Calculated properties

TiHfGe [No. 139], neutral B interstitial (Bᵢ), 30 atoms per supercell, pure elements as reference; DFT (PBEsol); formation energy E_f: -0.24 eV
BaNa₂SiSe₄ [No. 121], neutral Se antisite on the Si site (Se_Si), 32 atoms per supercell, pure elements as reference; r2SCAN meta-GGA; formation energy E_f: 3.42 eV
TiNiLa₂O₆ [No. 148], neutral Ni antisite on the La site (Ni_La), 30 atoms per supercell, pure elements as reference; r2SCAN meta-GGA (remark: not the ground state); formation energy E_f: 9.14 eV
HfGe₃O₈ [No. 12], neutral vacant O site (Va_O) (site 3 of 3), 36 atoms per supercell, pure elements as reference; vdW-DF2 (remark: doubtful: it includes the strain energy of another functional's geometry); formation energy E_f: 4.39 eV
Cu₁₁NiLa [No. 2], neutral vacant Cu site (Va_Cu) (next to 9 Cu, 2 La and 1 Ni), 26 atoms per supercell, pure elements as reference; DFT-LDA (remark: doubtful: it includes the strain energy of another functional's geometry); formation energy E_f: 1.30 eV
Cu₆NiPt₅ [No. 71], neutral vacant Pt site (Va_Pt) (site 3 of 3), 36 atoms per supercell, pure elements as reference; DFT (PBEsol); formation energy E_f: 1.67 eV
CsMgInAs2 [C2/m], neutral As vacancy (5-fold site), 30-atom cell, from the pure elements; AM05 (remark: doubtful: it includes the strain energy of another functional's geometry); formation energy E_f: 2.49 eV
Ti2NbRh3 [P4/mmm], neutral Nb vacancy, 24-atom cell, from the pure elements; rMS-RPBEl (remark: doubtful: it includes the strain energy of another functional's geometry); formation energy E_f: 2.24 eV
RhNbP [No. 62], neutral P antisite on the Nb site (P_Nb), 24 atoms per supercell, pure elements as reference; MACE-MPA-0 (machine-learned potential); formation energy E_f: 2.54 eV
AgAu₅Ba₈ [No. 82], neutral vacant Ba site (Va_Ba) (next to 1 Ag and 2 Au), 28 atoms per supercell, pure elements as reference; HSE06 hybrid DFT (remark: doubtful: it includes the strain energy of another functional's geometry); formation energy E_f: 0.86 eV
Mn2GeI6 [P-31m], neutral Cu interstitial, 27-atom cell, from the pure elements; r2SCAN meta-GGA (remark: not the ground state; doubtful: it includes the strain energy of another functional's geometry); formation energy E_f: 2.14 eV
YV4Cu3O12 [Im-3], neutral O vacancy, 40-atom cell, from the pure elements; BEEF-vdW (remark: doubtful: it includes the strain energy of another functional's geometry); formation energy E_f: 3.84 eV
Zn₃MgSi₂O₈ [No. 5], neutral vacant Si site (Va_Si), 28 atoms per supercell, pure elements as reference; r2SCAN meta-GGA; formation energy E_f: 14.55 eV
Sn₂Pb₃MgSe₆ [No. 156], neutral vacant Sn site (Va_Sn) (site 1 of 2), 36 atoms per supercell, pure elements as reference; PET-MAD-S 1.6 (machine-learned potential); formation energy E_f: 0.51 eV
CuRh₃Y₂ [No. 166], neutral vacant Rh site (Va_Rh), 24 atoms per supercell, pure elements as reference; vdW-DF2 (remark: doubtful: it includes the strain energy of another functional's geometry); formation energy E_f: 1.47 eV
CrTi₃ZrC₅ [No. 160], neutral Zr antisite on the Cr site (Zr_Cr), 40 atoms per supercell, pure elements as reference; PET-OMat-S (machine-learned potential); formation energy E_f: -1.21 eV
ZrFe₂O₅ [No. 63], neutral vacant Fe site (Va_Fe), 48 atoms per supercell, pure elements as reference; r2SCAN meta-GGA (remark: doubtful); formation energy E_f: 5.35 eV
In₂Sr₈P [No. 2], neutral vacant Sr site (Va_Sr) (8-fold site), 33 atoms per supercell, pure elements as reference; DFT (PBEsol); formation energy E_f: 1.10 eV
Al₅In₂As₆Sb [No. 8], neutral Al antisite on the As site (Al_As) (site 1 of 6), 42 atoms per supercell, pure elements as reference; r2SCAN meta-GGA; formation energy E_f: 3.70 eV
Hf₆C₅ [No. 166], neutral vacant Hf site (Va_Hf) (site 1 of 3), 33-atom host supercell, C-rich regime; DFT (PBEsol); formation energy E_f: 2.22 eV
Pt₃Hf₂S₇Se₃, neutral vacant Se site (Va_Se) (site 1 of 3) in a sheet, 30 atoms per supercell, pure elements as reference; MACE-MPA-0 (machine-learned potential) (remark: doubtful); formation energy E_f: 1.60 eV
NbTa₇N₄ [No. 156], neutral vacant Ta site (Va_Ta) (site 2 of 7), 48 atoms per supercell, pure elements as reference; DFT (PBEsol); formation energy E_f: 3.04 eV
Zr₆HfN₇ [No. 12], neutral Hf antisite on the Zr site (Hf_Zr) (site 3 of 3), 28 atoms per supercell, pure elements as reference; SevenNet-l3i5 (machine-learned potential); formation energy E_f: -0.16 eV
Zn₃MgS₂Te₂ [No. 6], neutral vacant Te site (Va_Te) (next to 1 Mg and 3 Zn), 32 atoms per supercell, pure elements as reference; DFT (PBEsol); formation energy E_f: 2.30 eV